Calculated properties

B3LYP-D4/C-PCM gives the third transition state in the aqueous cleavage of the Si-Si bond of Si(OH)F-Si on an edge of a ten-atom cage cut from silicon and capped with H, as on a (100) face (a cluster model of silicon) by OH⁻ (3 further explicit waters, etchant at 1 mol/L, associative path; at this point: H transfer) a silicon–silicon separation along the bond to the leaving group of 4.227 angstrom and an absolute value of the imaginary frequency of 1281 cm⁻¹.

B3LYP-D4/C-PCM gives the intermediate in the aqueous oxidation of the Si-Si bond of Si(OH)3-SiH3 (a cluster model of silicon) by peracetic acid with HF (3 further explicit waters, etchant at 1 mol/L, its parts already together, multistep oxidation; at this point: adduct) a silicon–silicon separation along the bond to the leaving group of 2.350 angstrom.